RuO4 on an otherwise clean Ir(111) surface, intact molecule, surface coverage 0.98 nm^-2 by vdW-DF2 (remark: at best metastable, as a reacted form is lower in r2SCAN+rVV10) => shortest Ru_ads–Ir_surf bond distance 2.67 Å